DFT results

r²SCAN predicts that Y₂RuAuAl₄ (Amm2, No. 38) has a CIE 1976 lightness of 77, an a* of 1, a b* (CIELAB color) of 3 and a CIELAB chroma of 3.

r²SCAN gives Hf₃Cu₄Sn₂ (P6̄2m, No. 189) a CIE 1976 lightness of 77, an a* of 1, a b* (CIELAB color) of 3 and a CIELAB chroma of 3.

r²SCAN predicts that La3Os (Pnma) has a CIE 1976 lightness of 79, an a* of 1, a b* (CIELAB color) of 1 and a CIELAB chroma of 1.

r²SCAN predicts that Sr₂Al₃Si₄ (Cmce, No. 64) has a CIE 1976 lightness of 82, an a* of 0.00, a b* (CIELAB color) of 1 and a CIELAB chroma of 1.

r²SCAN predicts that ordered In₀.₈₇₅Ga₀.₁₂₅ (Fm3̄m, No. 225) has a CIE 1976 lightness of 96, an a* of 1, a b* (CIELAB color) of -1 and a CIELAB chroma of 1.

r²SCAN predicts that ZrTaMo (Imma, No. 74) has a CIE 1976 lightness of 83, an a* of -1, a b* (CIELAB color) of 1 and a CIELAB chroma of 2.

r²SCAN gives MgZn2-type UNi₂ a CIE 1976 lightness of 83, an a* of 0.00, a b* (CIELAB color) of 1 and a CIELAB chroma of 1.

r²SCAN gives Sc3HfAl8 (R3m) a CIE 1976 lightness of 84, an a* of -2, a b* (CIELAB color) of 5 and a CIELAB chroma of 5.

r2SCAN+rVV10 gives InSb2Se (Cm) a CIE 1976 lightness of 79, an a* of 1, a b* (CIELAB color) of -3 and a CIELAB chroma of 3.

r²SCAN gives PdCu₂AgAu (C2/m, No. 12) a CIE 1976 lightness of 82, an a* of 1, a b* (CIELAB color) of 5 and a CIELAB chroma of 6.

r²SCAN predicts that Ca₃Zn₈Ga (R3m, No. 160) has a CIE 1976 lightness of 91, an a* of -1, a b* (CIELAB color) of 0.00 and a CIELAB chroma of 1.

r²SCAN gives LuCu₅ (F4̄3m, No. 216) a CIE 1976 lightness of 83, an a* of -2, a b* (CIELAB color) of 4 and a CIELAB chroma of 4.

r²SCAN predicts that La₃Ga₄Ge₄ (P2/m, No. 10) has a CIE 1976 lightness of 76, an a* of 0.00, a b* (CIELAB color) of -1 and a CIELAB chroma of 1.

r²SCAN predicts that MgHfIrPd (F4̄3m, No. 216) has a CIE 1976 lightness of 72, an a* of 12, a b* (CIELAB color) of 11 and a CIELAB chroma of 16.

r²SCAN predicts that Mg₂Pt₉Au (P4/mmm, No. 123) has a CIE 1976 lightness of 85, an a* of 1, a b* (CIELAB color) of 3 and a CIELAB chroma of 3.

r²SCAN gives Zr₃Rh₂IrZn₃ (P6̄2m, No. 189) a CIE 1976 lightness of 76, an a* of -1, a b* (CIELAB color) of -5 and a CIELAB chroma of 5.

r²SCAN gives Ca₂ScRh₄As₃ (P4̄m2, No. 115) a CIE 1976 lightness of 73, an a* of 4, a b* (CIELAB color) of 1 and a CIELAB chroma of 4.

r²SCAN gives CuSnP (P6̄m2, No. 187) a CIE 1976 lightness of 85, an a* of 1, a b* (CIELAB color) of 2 and a CIELAB chroma of 2.

r²SCAN predicts that rock-salt GdN has a CIE 1976 lightness of 59, an a* of 0.00, a b* (CIELAB color) of 2 and a CIELAB chroma of 2.

r²SCAN predicts that Ba4Cu3Al (Pmm2) has a CIE 1976 lightness of 78, an a* of -3, a b* (CIELAB color) of 10 and a CIELAB chroma of 10.

r²SCAN predicts that Nb₆Ni₁₆Si₇ (Fm3̄m, No. 225) has a CIE 1976 lightness of 80, an a* of 1, a b* (CIELAB color) of 2 and a CIELAB chroma of 2.

r2SCAN+rVV10 gives Ba₆RhAu (C2/m, No. 12) a CIE 1976 lightness of 75, an a* of 4, a b* (CIELAB color) of 2 and a CIELAB chroma of 5.

r²SCAN predicts that ErNb₆Sn₅ (R3̄m, No. 166) has a CIE 1976 lightness of 75, an a* of 1, a b* (CIELAB color) of 1 and a CIELAB chroma of 2.

r²SCAN predicts that Y₂Rh (Pnma, No. 62) has a CIE 1976 lightness of 75, an a* of -1, a b* (CIELAB color) of -2 and a CIELAB chroma of 3.

r²SCAN predicts that Pd₅Sn₂ (Ibam, No. 72) has a CIE 1976 lightness of 80, an a* of 0.00, a b* (CIELAB color) of 5 and a CIELAB chroma of 5.

r²SCAN predicts that VMn (Pm3̄m, No. 221) has a CIE 1976 lightness of 74, an a* of 2, a b* (CIELAB color) of -2 and a CIELAB chroma of 3.

r2SCAN+rVV10 gives Ba₄Ge₂Bi₅ (P2/m, No. 10) a CIE 1976 lightness of 74, an a* of -2, a b* (CIELAB color) of -2 and a CIELAB chroma of 3.

r²SCAN predicts that BaRuRhAs₂ (I4̄m2, No. 119) has a CIE 1976 lightness of 71, an a* of 5, a b* (CIELAB color) of 2 and a CIELAB chroma of 6.

r²SCAN predicts that Sc₆Al₂N (Fm3̄m, No. 225) has a CIE 1976 lightness of 74, an a* of 6, a b* (CIELAB color) of -4 and a CIELAB chroma of 7.

r²SCAN gives WCrIr₂ (I4/mmm, No. 139) a CIE 1976 lightness of 81, an a* of 0.00, a b* (CIELAB color) of -1 and a CIELAB chroma of 1.

r²SCAN predicts that Sr₂Pd₃Al₄Ge (P4̄m2, No. 115) has a CIE 1976 lightness of 86, an a* of -1, a b* (CIELAB color) of 8 and a CIELAB chroma of 8.

r2SCAN+rVV10 predicts that La₄Sb₂AsN₂ (C2/m, No. 12) has a CIE 1976 lightness of 59, an a* of 0.00, a b* (CIELAB color) of -6 and a CIELAB chroma of 6.